r2SCAN on HSE06 geometries gives rhenium at the aluminum position in alpha-aluminum(III) oxide (charge +1, spin 3/2, about C3 symmetry, nucleus: O with 3 Al at 1.86 to 2.01 Å and 1 Re at 1.98 Å, 1.98 Å from the atom with the most spin, mean of 3 alike) (remark: the sign means little, as η is near 1) an oxygen-17 quadrupole coupling constant (QCC) of 2.68 MHz.
DD-PBE0 on HSE06 geometries predicts that Al on Hf's site next to interstitial H in HfO2 (Pca21) (charge -1, spin 1/2, about C1 symmetry, nucleus: O with 4 Hf at 2.10 to 2.27 Å, 2.27 Å from the atom with the most spin) (remark: this charge is never the stable one; the electron may be partly the host's own; the sign means little, as η is near 1) has an oxygen-17 quadrupole coupling constant (QCC) of 1.09 MHz.